Simulation summary

formula, space group, method, remark, Hf₂Ti₂BiSb–Hf₂Ti₂AsSb mixing energy (I4mm endmembers as reference) [meV/atom]
Hf₄Ti₄BiAsSb₂, No. 38, optB88-vdW, doubtful: the cell and its end members may not have kept one structure, 27.52